Calculated properties

[r2SCAN+rVV10] HfSnTe4 (Cmc21): r2SCAN phonon thermal conductivity in the a direction at 300 K from Boltzmann transport theory = 4.58 W m⁻¹ K⁻¹, κL along b at 300 K (r2SCAN, phonon BTE) = 0.73 W m⁻¹ K⁻¹, phonon thermal conductivity along the c axis at 300 K from r2SCAN Boltzmann transport calculations = 1.59 W m⁻¹ K⁻¹, MFP below which phonons contribute 50% of κ_lat at 300 K (r²SCAN, BTE) = 37.1 nm, r2SCAN-BTE orientationally averaged lattice thermal conductivity at 300 K in the isotopically pure limit = 2.32 W m⁻¹ K⁻¹, four-phonon contribution to the total scattering rate of heat-carrying phonons at 300 K (BTE, r2SCAN) = 4.8 %
[r2SCAN+rVV10] Y2ScN3 (P-3m1): r2SCAN phonon thermal conductivity in the a direction at 300 K from Boltzmann transport theory = 13.63 W m⁻¹ K⁻¹, κL along b at 300 K (r2SCAN, phonon BTE) = 13.63 W m⁻¹ K⁻¹, phonon thermal conductivity along the c axis at 300 K from r2SCAN Boltzmann transport calculations = 12.79 W m⁻¹ K⁻¹, MFP below which phonons contribute 50% of κ_lat at 300 K (r²SCAN, BTE) = 23.8 nm, r2SCAN-BTE orientationally averaged lattice thermal conductivity at 300 K in the isotopically pure limit = 13.36 W m⁻¹ K⁻¹, four-phonon contribution to the total scattering rate of heat-carrying phonons at 300 K (BTE, r2SCAN) = 8.0 %
[r2SCAN] Ag2CdSiTe4 (I-42m): r2SCAN phonon thermal conductivity in the a direction at 300 K from Boltzmann transport theory = 1.04 W m⁻¹ K⁻¹, κL along b at 300 K (r2SCAN, phonon BTE) = 1.04 W m⁻¹ K⁻¹, phonon thermal conductivity along the c axis at 300 K from r2SCAN Boltzmann transport calculations = 0.88 W m⁻¹ K⁻¹, MFP below which phonons contribute 50% of κ_lat at 300 K (r²SCAN, BTE) = 45.1 nm, r2SCAN-BTE orientationally averaged lattice thermal conductivity at 300 K in the isotopically pure limit = 1.00 W m⁻¹ K⁻¹, four-phonon contribution to the total scattering rate of heat-carrying phonons at 300 K (BTE, r2SCAN) = 26.5 %
[r2SCAN] Mg2OS (No. 59): r2SCAN phonon thermal conductivity in the a direction at 300 K from Boltzmann transport theory = 8.05 W m⁻¹ K⁻¹, κL along b at 300 K (r2SCAN, phonon BTE) = 12.04 W m⁻¹ K⁻¹, phonon thermal conductivity along the c axis at 300 K from r2SCAN Boltzmann transport calculations = 6.26 W m⁻¹ K⁻¹, MFP below which phonons contribute 50% of κ_lat at 300 K (r²SCAN, BTE) = 10.7 nm, r2SCAN-BTE orientationally averaged lattice thermal conductivity at 300 K in the isotopically pure limit = 9.05 W m⁻¹ K⁻¹, four-phonon contribution to the total scattering rate of heat-carrying phonons at 300 K (BTE, r2SCAN) = 13.6 %
[r2SCAN] HgMoO4 (No. 15): r2SCAN phonon thermal conductivity in the a direction at 300 K from Boltzmann transport theory = 4.48 W m⁻¹ K⁻¹, κL along b at 300 K (r2SCAN, phonon BTE) = 1.56 W m⁻¹ K⁻¹, phonon thermal conductivity along the c axis at 300 K from r2SCAN Boltzmann transport calculations = 3.56 W m⁻¹ K⁻¹, MFP below which phonons contribute 50% of κ_lat at 300 K (r²SCAN, BTE) = 19.2 nm, r2SCAN-BTE orientationally averaged lattice thermal conductivity at 300 K in the isotopically pure limit = 2.95 W m⁻¹ K⁻¹, four-phonon contribution to the total scattering rate of heat-carrying phonons at 300 K (BTE, r2SCAN) = 13.9 %
[r2SCAN] Ca3SiO5 (No. 186): r2SCAN phonon thermal conductivity in the a direction at 300 K from Boltzmann transport theory = 3.54 W m⁻¹ K⁻¹, κL along b at 300 K (r2SCAN, phonon BTE) = 3.54 W m⁻¹ K⁻¹, phonon thermal conductivity along the c axis at 300 K from r2SCAN Boltzmann transport calculations = 3.58 W m⁻¹ K⁻¹, MFP below which phonons contribute 50% of κ_lat at 300 K (r²SCAN, BTE) = 16.3 nm, r2SCAN-BTE orientationally averaged lattice thermal conductivity at 300 K in the isotopically pure limit = 3.58 W m⁻¹ K⁻¹, four-phonon contribution to the total scattering rate of heat-carrying phonons at 300 K (BTE, r2SCAN) = 10.0 %
[r2SCAN] 1:2 ordered perovskite Ba3ZnTa2O9: r2SCAN phonon thermal conductivity in the a direction at 300 K from Boltzmann transport theory = 5.03 W m⁻¹ K⁻¹, κL along b at 300 K (r2SCAN, phonon BTE) = 5.03 W m⁻¹ K⁻¹, phonon thermal conductivity along the c axis at 300 K from r2SCAN Boltzmann transport calculations = 4.17 W m⁻¹ K⁻¹, MFP below which phonons contribute 50% of κ_lat at 300 K (r²SCAN, BTE) = 10.2 nm, r2SCAN-BTE orientationally averaged lattice thermal conductivity at 300 K in the isotopically pure limit = 4.77 W m⁻¹ K⁻¹, four-phonon contribution to the total scattering rate of heat-carrying phonons at 300 K (BTE, r2SCAN) = 8.0 % [experimental value: thermal conductivity 3.9 W/(m K) (complex perovskite, ceramic)]
[r2SCAN+rVV10] pyrite-type MgSe2 (Pa-3): r2SCAN phonon thermal conductivity in the a direction at 300 K from Boltzmann transport theory = 7.39 W m⁻¹ K⁻¹, κL along b at 300 K (r2SCAN, phonon BTE) = 7.39 W m⁻¹ K⁻¹, phonon thermal conductivity along the c axis at 300 K from r2SCAN Boltzmann transport calculations = 7.39 W m⁻¹ K⁻¹, MFP below which phonons contribute 50% of κ_lat at 300 K (r²SCAN, BTE) = 42.0 nm, r2SCAN-BTE orientationally averaged lattice thermal conductivity at 300 K in the isotopically pure limit = 7.99 W m⁻¹ K⁻¹, r2SCAN+rVV10 four-phonon scattering fraction for heat-carrying modes at 300 K = 10 %
[r2SCAN] CaAlSiH (No. 156): r2SCAN phonon thermal conductivity in the a direction at 300 K from Boltzmann transport theory = 9.30 W m⁻¹ K⁻¹, κL along b at 300 K (r2SCAN, phonon BTE) = 9.30 W m⁻¹ K⁻¹, phonon thermal conductivity along the c axis at 300 K from r2SCAN Boltzmann transport calculations = 6.58 W m⁻¹ K⁻¹, MFP below which phonons contribute 50% of κ_lat at 300 K (r²SCAN, BTE) = 22.3 nm, r2SCAN-BTE orientationally averaged lattice thermal conductivity at 300 K in the isotopically pure limit = 8.66 W m⁻¹ K⁻¹, four-phonon contribution to the total scattering rate of heat-carrying phonons at 300 K (BTE, r2SCAN) = 15.0 %
[r2SCAN+rVV10] Cu2ZnGeTe2S2 (No. 5): r2SCAN phonon thermal conductivity in the a direction at 300 K from Boltzmann transport theory = 6.63 W m⁻¹ K⁻¹, κL along b at 300 K (r2SCAN, phonon BTE) = 6.93 W m⁻¹ K⁻¹, phonon thermal conductivity along the c axis at 300 K from r2SCAN Boltzmann transport calculations = 7.19 W m⁻¹ K⁻¹, MFP below which phonons contribute 50% of κ_lat at 300 K (r²SCAN, BTE) = 138.2 nm, r2SCAN-BTE orientationally averaged lattice thermal conductivity at 300 K in the isotopically pure limit = 6.98 W m⁻¹ K⁻¹, four-phonon contribution to the total scattering rate of heat-carrying phonons at 300 K (BTE, r2SCAN) = 12.7 %
[r2SCAN+rVV10] Al2O3 (Pbcn): r2SCAN phonon thermal conductivity in the a direction at 300 K from Boltzmann transport theory = 20.87 W m⁻¹ K⁻¹, κL along b at 300 K (r2SCAN, phonon BTE) = 25.01 W m⁻¹ K⁻¹, phonon thermal conductivity along the c axis at 300 K from r2SCAN Boltzmann transport calculations = 21.35 W m⁻¹ K⁻¹, MFP below which phonons contribute 50% of κ_lat at 300 K (r²SCAN, BTE) = 32.0 nm, r2SCAN-BTE orientationally averaged lattice thermal conductivity at 300 K in the isotopically pure limit = 22.46 W m⁻¹ K⁻¹, four-phonon contribution to the total scattering rate of heat-carrying phonons at 300 K (BTE, r2SCAN) = 2.8 % [experimental value: Al2O3 (corundum, R-3c): thermal conductivity 0.3 W/(cm K) (in the basal plane, 298 K); Al2O3 (α, corundum, R-3c): thermal conductivity 33 W/(m K) (single crystal, along c, undoped)]
[r2SCAN] ordered Cd0.125Zn0.875O (No. 156): r2SCAN phonon thermal conductivity in the a direction at 300 K from Boltzmann transport theory = 14.53 W m⁻¹ K⁻¹, κL along b at 300 K (r2SCAN, phonon BTE) = 14.53 W m⁻¹ K⁻¹, phonon thermal conductivity along the c axis at 300 K from r2SCAN Boltzmann transport calculations = 16.34 W m⁻¹ K⁻¹, MFP below which phonons contribute 50% of κ_lat at 300 K (r²SCAN, BTE) = 62.2 nm, r2SCAN-BTE orientationally averaged lattice thermal conductivity at 300 K in the isotopically pure limit = 16.36 W m⁻¹ K⁻¹, four-phonon contribution to the total scattering rate of heat-carrying phonons at 300 K (BTE, r2SCAN) = 11.0 %
[r2SCAN] CaCd3O4 (Imm2): r2SCAN phonon thermal conductivity in the a direction at 300 K from Boltzmann transport theory = 9.79 W m⁻¹ K⁻¹, κL along b at 300 K (r2SCAN, phonon BTE) = 15.73 W m⁻¹ K⁻¹, phonon thermal conductivity along the c axis at 300 K from r2SCAN Boltzmann transport calculations = 7.48 W m⁻¹ K⁻¹, MFP below which phonons contribute 50% of κ_lat at 300 K (r²SCAN, BTE) = 79.5 nm, r2SCAN-BTE orientationally averaged lattice thermal conductivity at 300 K in the isotopically pure limit = 11.15 W m⁻¹ K⁻¹, four-phonon contribution to the total scattering rate of heat-carrying phonons at 300 K (BTE, r2SCAN) = 12.1 %
[r2SCAN+rVV10] CaBi2Te4 (R-3m): r2SCAN phonon thermal conductivity in the a direction at 300 K from Boltzmann transport theory = 2.74 W m⁻¹ K⁻¹, κL along b at 300 K (r2SCAN, phonon BTE) = 2.74 W m⁻¹ K⁻¹, phonon thermal conductivity along the c axis at 300 K from r2SCAN Boltzmann transport calculations = 0.84 W m⁻¹ K⁻¹, MFP below which phonons contribute 50% of κ_lat at 300 K (r²SCAN, BTE) = 28.2 nm, four-phonon contribution to the total scattering rate of heat-carrying phonons at 300 K (BTE, r2SCAN) = 9.1 %, maximum directional lattice thermal conductivity at 300 K from the Boltzmann transport equation with r2SCAN = 2.74 W m⁻¹ K⁻¹
[r2SCAN] monoclinic Dy2O3 (No. 12): r2SCAN phonon thermal conductivity in the a direction at 300 K from Boltzmann transport theory = 3.69 W m⁻¹ K⁻¹, κL along b at 300 K (r2SCAN, phonon BTE) = 4.57 W m⁻¹ K⁻¹, phonon thermal conductivity along the c axis at 300 K from r2SCAN Boltzmann transport calculations = 3.43 W m⁻¹ K⁻¹, MFP below which phonons contribute 50% of κ_lat at 300 K (r²SCAN, BTE) = 27.9 nm, r2SCAN-BTE orientationally averaged lattice thermal conductivity at 300 K in the isotopically pure limit = 3.91 W m⁻¹ K⁻¹, four-phonon contribution to the total scattering rate of heat-carrying phonons at 300 K (BTE, r2SCAN) = 10.8 %
[r2SCAN+rVV10] rucklidgeite (PbBi2Te4) (R-3m): r2SCAN phonon thermal conductivity in the a direction at 300 K from Boltzmann transport theory = 1.55 W m⁻¹ K⁻¹, κL along b at 300 K (r2SCAN, phonon BTE) = 1.55 W m⁻¹ K⁻¹, phonon thermal conductivity along the c axis at 300 K from r2SCAN Boltzmann transport calculations = 0.75 W m⁻¹ K⁻¹, MFP below which phonons contribute 50% of κ_lat at 300 K (r²SCAN, BTE) = 20.5 nm, r2SCAN-BTE orientationally averaged lattice thermal conductivity at 300 K in the isotopically pure limit = 1.29 W m⁻¹ K⁻¹, four-phonon contribution to the total scattering rate of heat-carrying phonons at 300 K (BTE, r2SCAN) = 10.0 %